Compound	Space group	System	Functional	Remark	Result
non-crystalline In–Ga–Zn oxide with [In]:[Ga]:[Zn] = 2:3:1	-	O atom (bonded to 2 In, 1 Ga and 1 Zn; 3.09 Å from the defect) at an O vacancy (charge +2; the missing O was bonded to 1 In, 1 Ga and 1 Zn; nearest metals In at 2.8 Å, Zn at 2.9 Å, Ga at 3.1 Å, In at 3.3 Å and Ga at 3.5 Å)	r2SCAN	such values missed their lab check; a learned potential made the glass; includes a lasting rearrangement of the glass	quadrupole coupling C_Q of ¹⁷O -1.96 MHz; field-gradient asymmetry η 0.84
N:Hf<sub>0.5</sub>Zr<sub>0.5</sub>O<sub>2</sub> (antipolar Pbca, N on 9.38% of anion sites, compensating V_O on 4.69% of O sites)	-	fully relaxed, single Hf<sub>16</sub>Zr<sub>16</sub>O<sub>55</sub>N<sub>6</sub> SQS	r2SCAN+rVV10	-	volume per cation site 33.51 Å³
CaNi2P2	I4/mmm	-	PBEsol	not checked against measurements	product ρλ of resistivity and mean free path (constant mean free path, along a) 13.7 ×10⁻¹⁶ Ω m²; product ρλ of resistivity and mean free path (constant mean free path, along c) 9.73 ×10⁻¹⁶ Ω m²; product ρλ of resistivity and mean free path (constant mean free path, averaged over directions) 12.1 ×10⁻¹⁶ Ω m²
wurtzite Al<sub>0.75</sub>Sc<sub>0.25</sub>N alloyed with Zn and Zr at 8.33% and 8.33% of the cation sites, respectively	-	zero external stress, random alloy modelled by one Al<sub>28</sub>Sc<sub>12</sub>Zr<sub>4</sub>Zn<sub>4</sub>N<sub>48</sub> SQS, no domain walls	HSE06	not checked against measurements	elastic constant C11 298 GPa; elastic constant C12 145 GPa; elastic constant C13 132 GPa; elastic constant C33 203 GPa; elastic constant C44 96 GPa
amorphous SiO<sub>2</sub> surface with an OH density of 4.1 nm⁻²	-	MoCl5 adsorbed on a full inhibitor layer of butanoic acid (bound by nPrCOOH + OH* → C4H7O2* + H2O; 3.4 per nm²), lateral cell area: 1.45 nm²	transition-state theory on rev-vdW-DF2//r2SCAN+rVV10	not checked against measurements; one patch of a glass that a learned potential made; the slab has a lower form; with estimated vibrations	Arrhenius activation energy of molecular desorption (400 °C) 1.04 eV; log10 of the rate constant of molecular desorption in s⁻¹ (250 °C) 7.5; log10 of the rate constant of molecular desorption in s⁻¹ (400 °C) 9.8; log10 of the rate constant of molecular desorption in s⁻¹ (550 °C) 11.2
gas-phase dissociative electron attachment e⁻ + AlH2(OtBu) → AlH(OtBu) + H⁻	-	-	ωB97M-V//ωB97X-D3(BJ)	not checked against measurements	thermochemical threshold energy at 0 K 2.89 eV
the bcc Mo(110) / 7.8 Cl atoms per nm² / fcc Cu(111) junction	-	listed from the bottom up, matched at 11:14 surface cells, strained by up to 1.7%, each crystal's close-packed rows turned from the last one's by 4°	RPBE	the same calculation in r2SCAN missed its lab check; an idealized interface	work of separation (at the weakest cut) 0.43 J/m²
Hf in place of one Rh atom in the top plane of the Rh(110) surface	-	-	RPBE on rescaled rev-vdW-DF2 geometries	the same calculation in rev-vdW-DF2 missed its lab check on pure metals	substitution energy (Hf taken from solid Hf, Rh returned to solid Rh) -2.54 eV; segregation energy (from the like site 5.2 Å deep, negative if this site is favored) -0.09 eV